Computed values

The Bi<sub>P</sub> defect in InP (charge state q = 0) was studied in r2SCAN, where its on-site force constant of Bi (in any direction) equals 9.8 eV/Å².